A Cl atom (bonded to 3 Mo of the surface) of reacted TaCl5 (split into Cl4Ta (on Mo and O) and Cl (on Mo)) on Mo(110), with half a layer of O in threefold hollows (2×1) (coverage 0.89 per nm²) was studied in r2SCAN ΔSCF on r2SCAN+rVV10 geometries (remark: not checked against measurements; other products may be lower), where its ΔEB(Cl 2p3/2) + Φ(adsorbate-free surface), relative to the average over 5 Cl bonded to Ta in gaseous TaCl5 equals -1.99 eV, its initial-state part of the Cl 2p3/2 shift (relative to Cl bonded to Ta in gaseous TaCl5, a mean over 5 such atoms, after adding the adsorbate-free surface's work function) equals 0.57 eV and its final-state (screening) part of the Cl 2p3/2 shift (relative to Cl bonded to Ta in gaseous TaCl5, a mean over 5 such atoms, after adding the adsorbate-free surface's work function) equals -2.56 eV.

the Co-decorated Σ3(111)/[1-10] coherent twin GB in fcc-Rh (replacing Rh, 1.33 solute atoms per nm²) was studied in PBEsol + Landauer transport (remark: the same calculation in r2SCAN missed its lab check on pure metals' clean boundaries; what a magnetic solute adds depends strongly on the functional; may not be converged), where its spin-up resistance-area product equals 0.256 fΩ m² and its spin-down specific resistance equals 0.191 fΩ m².

Within RPBE on r2SCAN geometries, an V atom dissolved interstitially in amorphous W2C (initial guess: largest voids, structure relaxed, mean across sites) (remark: not checked against measurements; a learned potential made the glass; the glass settled further at some sites) is found to have a dissolution energy relative to bulk V of -0.37 eV.

A surface Ti atom (bonded to 5 O, and to F of the adsorbate; 0.7 Å below the adsorbate-free surface's top heavy atom; one of 2 alike) beside intact adsorbed MoF6 on pristine anatase TiO2(101) (adsorbed at a surface density of 0.86 × 10¹⁴ per cm²) was studied in r2SCAN on r2SCAN+rVV10 geometries (remark: at best metastable, as a reacted form is lower), where its ground-state Bader charge of Ti equals 2.30 e and its Bader charge on Ti in the core-hole state, including the charge of the hole equals 2.11 e.

The band of the Ge-H stretch of GeH bonded to three Si (one mode per cell) at the reacting site after the step SnH4(g) → SnH3* + H* (at neighbouring atoms of two dimers in one row (bare Ge and bare Ge)) on clean Si(001)-2×1 (2.4 nm² cell) was studied in rev-vdW-DF2 (remark: the product may have lower forms), where its mean bond length ⟨r⟩ of the stretching bonds equals 1.559 angstrom.

The point defect N(O) in hexagonal La2O3 (total magnetic moment 1 μB for q = +4 and 2 μB for q = +3, metastable configuration at q = +4) was studied in HSE06 (remark: may be a broken-symmetry spin state; one charge is never the lowest (negative U); the host itself traps this carrier about as well), where its (4+/3+) level relative to the valence band maximum equals 0.18 eV and its (4+/3+) level's depth below the conduction band minimum equals 5.06 eV.

Within DD-PBE0 on HSE06 geometries, a nearest-neighbor Vac(O)–Ti(Zr) pair in monoclinic ZrO2 (charge 0, spin 1, on the O site with 3 Zr at a mean 2.09 Å, about C1 symmetry, nucleus: Zr with 6 O at 2.04 to 2.16 Å, 4.14 Å from the atom with the most spin) (remark: not checked against measurements) is found to have a quadrupole interaction constant eQV_zz/h for zirconium-91 of -65.1 MHz.

Within HISS, a •N≡Ga3 dangling bond with an added F, near the interface of HfO2 on GaN(0001) (HfO2/GaN interface 2, nitrogen-polar (000-1) orientation of the GaN, 1.2 Å into the GaN) (remark: one site in one model; the site was built around H, so may be tight; a lower structure may be missing; the passivant doesn't stay bonded at the defect; the defect moves or rebonds away from this site; its depth differs with its charge; not checked against measurements) is found to have a passivation reaction energy Er (products minus reactants) using F2 molecules as the reference, with the Fermi level halfway between the GaN band edges of -2.51 eV and an energy of passivation by HF with release of 1/2 H2 (exothermic if negative), Fermi level at mid-gap of GaN of 0.53 eV.

Within PBE0-D4//rev-vdW-DF2, solid C15H39N4SbSi3 (SMILES C[Si](C)(C)[N]1CCN2CC[N]([Si](C)(C)C)[Sb]1[N]([Si](C)(C)C)CC2) (R-3 molecular crystal with 2 formula units in the primitive unit cell) (remark: the same calculation in rev-vdW-DF2 missed its lab check on differences between like compounds; melting and decomposition are ignored) is found to have a base-10 logarithm of the vapor pressure in Pa at 25 °C of -1.8, a base-10 logarithm of the vapor pressure in Pa at 100 °C of 2.2, a base-10 logarithm of the vapor pressure in Pa at 150 °C of 4.1, a base-10 logarithm of the vapor pressure in Pa at 200 °C of 5.5 and a sublimation point at 1 Torr of 372 K.

Within HSE06 on r2SCAN geometries, a Zn atom (bonded to 3 O; 2.48 Å from the defect) at interstitial H (charge +1; as a hydroxyl; nearest metals Zn at 2.5 Å, Zn at 2.6 Å, Ga at 3.3 Å, Zn at 3.4 Å and In at 3.4 Å) in low-density non-crystalline InGaZnO4 (mass density 5.24 g/cm³) (remark: such values missed their lab check; a learned potential made the glass; includes a lasting rearrangement of the glass) is found to have an electric quadrupole interaction constant C_Q(⁶⁷Zn) of 55.7 MHz.

Within r2SCAN on HSE06 geometries, vanadium replacing Al in corundum (Al2O3) (charge +1, spin 1/2, about C1 symmetry, nucleus: V with 6 O at 1.80 to 2.00 Å, part of the defect and with the most spin) (remark: transition-metal guests' couplings missed their lab check; the orbital term is left out, and may be large) is found to have an isotropic part of the ⁵¹V A tensor of -95.2 MHz and a dipolar ⁵¹V hyperfine coupling T (A∥ = a_iso + 2T) of -103 MHz.

Within DD-RSH-CAM, the point defect Br(Se) in ordered Mg0.5Zn0.5Se [No. 115] (ordered phase of the alloy) (remark: this method missed its lab check) is found to have a highest stable defect charge state of 1 e and a lowest stable defect charge state of 0.00 e.

Within optB88-vdW on rev-vdW-DF2 geometries, an ordered monolayer of the alcohol C8H18O (R-OH → RO* + ½ H2, R = octyl) on bare Au(111) (3.92 molecules per nm², 2 per cell) (remark: not checked against measurements; without the herringbone reconstruction) is found to have a per-molecule reaction energy ΔEr (from the uncoated surface and gaseous reactant, ΔEr < 0 favorable) of 0.01 eV.

Within r2SCAN ΔSCF on r2SCAN+rVV10 geometries, an N atom (bonded to 2 C and Al) of intact adsorbed Al(NMe2)3 on bare CoSi2(111), ending in a Si-Co-Si trilayer (coverage 0.91 per nm²) (remark: its lab check passed, but had no case like this; the hole is probably overscreened in this small cell) is found to have a N 1s binding energy (referenced to the Fermi level, calibrated to one measured line) of 397.63 eV.

Within transition-state theory with Eckart tunneling on ωB97M-V//ωB97X-D3(BJ), the gas-phase abstraction Sc(Me-amd)3 + OH → Sc(CH3NC(CH2)NCH3)(Me-amd)2 + H2O (Me-amd: N,N'-dimethylacetamidinate) (remark: not checked against measurements; overstated, as the saddle lies below the reactants) is found to have a base-10 logarithm of the high-pressure-limit probability of reaction per collision at 100 °C of -3.3, a base-10 logarithm of the high-pressure-limit probability of reaction per collision at 200 °C of -3.7, a base-10 logarithm of the high-pressure-limit probability of reaction per collision at 300 °C of -3.9 and a base-10 logarithm of the high-pressure-limit probability of reaction per collision at 400 °C of -4.0.

gaseous Mo(NH3) (name: amminemolybdenum) was studied in ωB97M-V//ωB97X-D3(BJ) (remark: not checked against measurements; a ground state's spin is unsure), where its adiabatic electron affinity EA_ad (anion fragments into a weakly bound complex) equals 0.61 eV.

The reaction Al-O-H* + SiH(NMe2)3 → Al-O-SiH(NMe2)2* + HNMe2 (next cycle's ligand exchange; following O-H* + AlMe3 → O-AlMe2* + CH4 and then O-AlMe2* + H2O → O-AlMe(OH)* + CH4 and then O-AlMe(OH)* + H2O → O-Al(OH)2* + CH4; the grafted Al is bonded to one O and one OH of the surface) on (101)-oriented alpha-cristobalite SiO2 with a silanol number of 4.9 OH/nm2 (all single silanols) (lateral cell size 1.63 nm²) was studied in r2SCAN+rVV10 (remark: the saddle covers only part of the step; the starting surface has a lower form; charges from the smooth valence density), where its Bader atomic charge on the reacting Si centre at the saddle point equals 3.00 e and its Bader atomic charge on the reacting N centre at the saddle point equals -1.36 e.

Within rev-vdW-DF2, the TS geometry for migration of atomic sulfur into the ZrSi2(021) surface terminated by Si (axes c < a < b, 1.6 S atoms/nm², between its most stable site on the surface and that up to 2.58 Å deep) is found to have a maximal displacement magnitude among host atoms of 1.10 angstrom and a host strain energy E_strain of 3.02 eV.

cerium-doped anatase TiO2 (I41/amd), 6.25% Ti-site substitution, 1.8×10²¹ cm⁻³ (without spin-orbit coupling, periodic arrangement of neutral dopant atoms, undoped bulk r2SCAN cell dimensions) was studied in r²SCAN (remark: not checked against measurements), where its valence band edge shift due to doping (lowest split component) equals -0.398 eV, its Bloch spectral weight of the lowest level of the split VBM equals 8 %, its energy of the second-lowest VBM-derived level in the doped crystal relative to the undoped VBM equals -0.065 eV, its VBM spectral weight (second split component from the bottom) equals 21 %, its doping-induced shift of the third-lowest split valence band edge level equals 0.039 eV and its spectral weight of the third-lowest VBM-derived level equals 59 %.

An ordered monolayer of the alcohol C12H26O (R-OH → RO* + ½ H2, R = dodecyl) on clean RuAl(110) surface (packing density 3.19 molecules/nm², 2 per supercell) was studied in r2SCAN+rVV10 on rev-vdW-DF2 geometries (remark: not checked against measurements; r2SCAN+rVV10's magnetism here may be an artefact), where its per-molecule reaction energy ΔEr (from the uncoated surface and gaseous reactant, ΔEr < 0 favorable) equals -1.97 eV and its work function Φ of the uncoated substrate equals 4.81 eV.

Within RPBE, Al1 Ni3 [No. 221] (Cu3Au-type (L1_2), tensile loading in the [111] direction, zero transverse and shear stresses) (remark: past the first instability in PBEsol) is found to have a true stress at 12.5% elongation of 24.6 GPa, a true stress at 15% elongation of 26.8 GPa, a true stress at 17.5% elongation of 28.3 GPa, a true stress at 20% elongation of 29.3 GPa, a true stress at 22.5% elongation of 29.9 GPa and a true stress at 25% elongation of 29.9 GPa.

An O atom (bonded to 3 Hf at 2.06 to 2.12 Å; 1.5 Å from the defect's centre; 5.9 Å into the amorphous HfO2 from the other interface) at interstitial H (charge +1; 4.7 Å into the amorphous HfO2 from the interface) in a stack of a-HfO2/a-Al2O3 stack was studied in HSE06 (remark: one small model of the interface), where its IAO partial charge on O in the ground state equals -0.78 e.

CH2NH* → CH2* + NH* on Si/Ti-terminated Ti5Si3(0001) was studied in harmonic transition-state theory on r2SCAN+rVV10//rev-vdW-DF2 (remark: the same calculation in rev-vdW-DF2 missed its lab check on barriers; run without spin, with rev-vdW-DF2's change with spin added; the program warned about an electronic state), where its lg(k_fwd/s⁻¹) at 200 °C equals 5.3, its lg(k_fwd/s⁻¹) at 300 °C equals 6.7, its lg(k_fwd/s⁻¹) at 400 °C equals 7.7, its log10(k_rev/s⁻¹) at 300 °C, per site at unit coverages equals -11.1 and its common logarithm of the reaction probability per molecule striking the surface from the gas at 300 °C equals 0.0.

H_i defect in amorphous In-Zn oxide, cation ratio In:Zn = 2:1 (168-atom cell, configuration 5) was studied in DD-PBE0 + transition-state theory with r2SCAN prefactors (remark: a learned potential made the glass; the activation energy is too high, to judge by measurements), where its log₁₀ Dq (cm² s⁻¹), q = +1, at 100 °C equals -18.8, its log₁₀ Dq (cm² s⁻¹), q = +1, at 200 °C equals -15.0 and its log₁₀ Dq (cm² s⁻¹), q = +1, at 300 °C equals -12.6.